Computed values

crystal & symmetry & system & theory & remark & ionization potential (IP) [eV] & observed \\
\hline
hexagonal Na3Bi(0001) surface & P6_3/mmc & 19.3 Å thick & GGA-PBE & - & 2.81 & - \\
PbS & - & (110) film, about 8 Å thick & rev-vdW-DF2 & - & 4.82 & - \\
TiGeO4(100) surface & Cmmm & 12.8 Å thick & B3LYP & - & 8.96 & - \\
ordered Sn0.5Ge0.5O2(010) surface & P2_1/c & 7.5 Å thick & PBE0@PBE & - & 9.21 & - \\
KVSe2(001) surface & C2/c & 5.2 Å thick & GGA-PBEsol & - & 3.96 & - \\
CrSiTe3 & R-3 & isolated sheet, 3-layer-thick film & rVV10 & - & 5.17 & - \\
Li2TeO3 & C2/c & isolated sheet, 2-layer-thick film & HSE06@PBE & - & 6.45 & - \\
HgZnBiBr & P3m1 & (11-20) surface, 9.4 Å film & PBE+D3(BJ) & - & 4.65 & - \\
WSe2 & - & neutral vacancy on the Se sublattice (VSe) in a sheet, 36-atom simulation cell & HSE & doubtful & 5.54 & - \\
portlandite CaH2O2 & - & isolated sheet, 2-layer-thick film & vdW-DF-cx & - & 4.88 & - \\
orthorhombic tridymite (SiO2) & C222_1 & (110) surface plane, 13.1 Å thick & GGA-PBEsol & - & 6.49 & SiO2 (amorphous): ionisation energy = 9.4 eV \\
ScSb3Se2Te4 & - & sheet & GGA-PBE & doubtful & 4.83 & - \\
B-Ta2O5(001) surface & C2/c & 8.0 Å thick & optB86b-vdW & - & 8.48 & - \\
MgO(110) surface & - & 17.9 Å thick & PBE0@PBE & - & 6.37 & MgO (Fm-3m): ionisation energy = 6.7 eV (MIES) \\
Hg2MgSeTe2 & I-4m2 & (100) surface, 4.6 Å film & HSE & - & 5.91 & - \\
Ga2AlAsSb2 & Imm2 & (010) surface, 8.6 Å film & LAK & - & 4.84 & - \\